Task: estimate the DFT-PBEsol result for PrAuAl3 (I4mm).
Answer: crystal density 6.995 g/cc, avg. NN distance rNN 2.632 Å, lattice constant a 4.273 Å, lattice parameter c 10.89 Å and average of the 5 shortest interatomic distances from the Au site 2.520 Å

Task: estimate the MEAM (force field) result for Co2MnNi3 (Amm2).
Answer: bulk modulus B 188 GPa

Q: What does DFT-HSE06 give for Pd3Sc4Zn (P4/mmm) (remark: doubtful)?
A: The mean density of states in a window of roughly ±0.2 eV centred on EF is 0.408 states/eV per atom.

Task: estimate the SevenNet-l3i5+D3(BJ) (machine-learned potential) result for La2Hf2SiO9 (C2/m).
Answer: heat of formation -3.46 eV per atom

Task: estimate the DFT-HSE06 result for AsIn3Sb2 (P-3m1) (+0.8% strain applied along the [0001] axis).
Answer: calculated energy band gap 0.00 eV

Q: What does DFT-r2SCAN give for Sc5FePd4 (P4/mmm)?
A: The crystal density is 6.811 g/cc, the avg. NN distance rNN is 2.794 Å, the lattice constant a is 3.222 Å, the lattice parameter c is 16.59 Å and the average of the 8 shortest interatomic distances from the Fe site is 2.714 Å.

Q: What does MACE-MPA-0 (machine-learned potential) give for InTa8 (I4/mmm)?
A: The heat of formation is 0.03 eV per atom.

Q: What does r2SCAN+D3(BJ)-ATM give for Ag2NaRbSe2 (C2/m)?
A: The effective mass of electrons is 0.65 m0.

Q: What does SevenNet-0 (machine-learned potential) give for Ba2NbO4 (I4/mmm)?
A: The mean atomic volume is 16.8 Å³ per atom.

Q: What does PET-OMat-S (machine-learned potential) give for CoGe2Ni3 (P4mm) (+2.4% (001) biaxial strain)?
A: The E_strain is 10.55 meV/atom and the average in-plane stress (tensile positive) is 5.449 GPa.

Q: What does MACE-MPA-0 (machine-learned potential) give for Mg2O6SnZr (R3)?
A: The mean atomic volume is 11.8 Å³ per atom.

In the lab, SrTa2O6 (orthorhombic, Pnma) shows a band gap of 4.4 eV.
Task: estimate the DFT-r2SCAN result for SrTa2O6 (P4/mmm).
Answer: calculated Eg^dir 3.218 eV

Task: estimate the DFT-r2SCAN result for Al5NiRu4 (C2/m) (+3% strain applied along the [010] axis).
Answer: mean atomic volume 13.2 Å³ per atom

Task: estimate the DFT (LDA) result for BaCdNaSb (F-43m).
Answer: heat of formation -0.52 eV per atom

Q: What does r2SCAN+SOC give for BaPd2Zn (Pmmn) (remark: doubtful)?
A: The mean density of states in a window of roughly ±0.2 eV centred on EF is 0.388 states/eV per atom.

Task: estimate the MS0 result for NbMoCdC (P-3m1).
Answer: heat of formation -0.11 eV per atom

Experiment gives Co (phase not stated) an ordered moment of 1.71 μB (for Co, net of 3d and 4s parts, neutron diffraction).
Task: estimate the DFT-HSE06 result for cobalt metal (Co) (Cmcm) (FM).
Answer: mean density of states in a window of roughly ±0.4 eV centred on EF 0.334 states/eV per atom, spin polarization near the Fermi level -39.55 % and maximum spin magnetic moment on a single atom 2.122 Bohr magnetons

Task: estimate the DFT-HSE06 result for Pt2Se3TaTe3 (Cm) (under 4 GPa) (remark: doubtful: the average over energy may be far from the value at the Fermi level itself, and can even change the other way).
Answer: mean density of states in a window of roughly ±0.2 eV centred on EF 0.400 states/eV per atom

Q: What does DFT-PBEsol give for AlAsIn5P7 (R3m)?
A: The calculated energy band gap is 0.00 eV.

Q: What does PBEsol+D3(BJ) give for C4H8N3O4P (P1) (remark: doubtful)?
A: The effective mass of electrons is 5.02 m0.

Q: What does RPA@r2SCAN give for Se5TeW3 (Cm) (remark: doubtful: it includes the strain energy of another functional's geometry)?
A: The heat of formation is -0.54 eV per atom.

Q: What does DFT (LDA) give for Cd2ScZn (Fm-3m)?
A: The mean atomic volume is 17.8 Å³ per atom.

Task: estimate the r2SCAN+D3(BJ) result for AsBrSe (P3m1).
Answer: heat of formation -0.38 eV per atom

Task: estimate the PET-OMAD-S+D3(BJ) (machine-learned potential) result for Mo2SSe3 (Cm).
Answer: energy relative to the ordered P21/m structure 0.394 meV/atom

Task: estimate the DFT-PBEsol result for CrPt4CoP (P4/mmm) (on the lattice of CrPt4PdP).
Answer: calculated energy band gap 0.00 eV

Task: estimate the DFT-r2SCAN result for AuO2Sc (R-3m) (at the lattice parameters of AgScO2).
Answer: elastic Debye temperature θD 338.5 K

Q: What does DFT (LDA) give for AsFO (P21)?
A: The effective mass of electrons is 1.10 m0.

Task: estimate the PBEsol+DMFT result for Ni4Si3Sr2 (I-4m2).
Answer: maximum long-time d-shell magnetic moment in the paramagnetic phase 0.183 Bohr magnetons, highest instantaneous on-site magnetic moment of the d electrons 0.969 Bohr magnetons and quasiparticle mass renormalisation 1.359

Q: What does r2SCAN+D4 give for C8H5ClAs4 (P-1)?
A: The effective mass of electrons is 1.84 m0.

Q: What does MACE-MPA-0 (machine-learned potential) give for Al6CoCuPt (P4mm)?
A: The bulk modulus B is 121 GPa.

Q: What does DFT (LDA) give for Cu2Hf (I4/mmm)?
A: The mean density of states in a window of roughly ±0.2 eV centred on EF is 0.486 states/eV per atom and the average vF is 2.663 10⁵ m/s.

Q: What does DFT-r2SCAN give for InO3Sn (P-31m)?
A: The C13 is 58.77 GPa, the C33 is 120.4 GPa, the C44 is 17.63 GPa, the Voigt-Reuss-Hill Poisson ratio ν_VRH is 0.348, the vL (polycrystal) is 4.959 km/s and the transverse sound velocity vt of the polycrystalline aggregate is 2.396 km/s.